When Cu2Ho2O5 (No. 33) is calculated with r2SCAN+U, the holmium 5d occupation number per atom is 1.2, the DOS-weighted average of E − E_VBM over occupied Ho 5d states is -3.19 eV, the copper 3d occupation number per atom is 9.2, the DOS-weighted average of E − E_VBM over occupied Cu 3d states is -3.47 eV, the oxygen 2p occupation number per atom is 5.0 and the DOS-weighted average of E − E_VBM over occupied O 2p states is -2.55 eV.